Simulation summary

1. amorphous indium gallium zinc oxide with an atomic ratio of In:Ga:Zn = 2:2:1, In atom (bonded to 5 O; 3.03 Å from the defect) at interstitial H (charge -1; as a hydroxyl; nearest metals Zn at 2.4 Å, Ga at 2.5 Å, In at 2.5 Å, In at 3.0 Å and Ga at 3.2 Å): r²SCAN (remark: such values missed their lab check, which had only other elements; a learned potential made the glass; it may ionize in a larger cell; metals trap two of the electrons, and in HSE06 such forms are almost never as stable as charge +1; the sign means little, as η is near 1) ¹¹⁵In C_Q 118 MHz, EFG asymmetry parameter η 0.99
2. InGaZnO₄ (amorphous, low density, 5.53 g/cm³), In atom (bonded to 6 O; 3.55 Å from the defect) at interstitial H (charge -1; as a hydroxyl; nearest metals Zn at 2.5 Å, Zn at 2.5 Å, In at 2.6 Å, Ga at 2.7 Å and Ga at 2.9 Å): HSE06 on r2SCAN geometries (remark: such values missed their lab check, which had only other elements; a learned potential made the glass; metals trap two of the electrons, and in HSE06 such forms are almost never as stable as charge +1) ¹¹⁵In C_Q 235 MHz
3. In₂O₃ in the amorphous phase, In atom (bonded to 5 O; to 6 O without the defect; 3.22 Å from the defect) at interstitial H (charge -1; as a hydroxyl; nearest metals In at 2.7 Å, In at 2.9 Å, In at 2.9 Å, In at 3.0 Å and In at 3.2 Å): HSE06 on r2SCAN geometries (remark: such values missed their lab check, which had only other elements; a learned potential made the glass; the structure isn't a minimum in HSE06; it may ionize in a larger cell; metals trap two of the electrons, and in HSE06 such forms are almost never as stable as charge +1; includes a lasting rearrangement of the glass; the sign means little, as η is near 1) ¹¹⁵In C_Q -223 MHz
4. amorphous In-Ga-Zn oxide (In:Ga:Zn = 2:1:1), In atom (bonded to 5 O; 3.75 Å from the defect) at an O vacancy (charge 0; the missing O was bonded to 1 Ga and 2 Zn; nearest metals Ga at 1.6 Å, Zn at 1.6 Å, Zn at 2.8 Å, Zn at 3.0 Å and Zn at 3.3 Å): HSE06 on r2SCAN geometries (remark: such values missed their lab check, which had only other elements; a learned potential made the glass) ¹¹⁵In C_Q 303 MHz